Computed values

Calculations on rhombohedral CuVO$_3$ (No. 161) with r²SCAN+U yield a bulk modulus of 139 GPa. With r²SCAN+U, we obtain for tetragonal Mg$_3$Ni$_4$MnO$_8$ (No. 139) a bulk modulus of 187 GPa.